Computed values

We ran r2SCAN on aluminum-doped 4H-SiC with a doping concentration of 10^18.4 cm⁻³, grown at 1600 °C and anion share 1 and found that its log10 of the holes per cm³ is 17.75, its acceptor level is 0.160 eV and its supersaturation is -1.16 eV.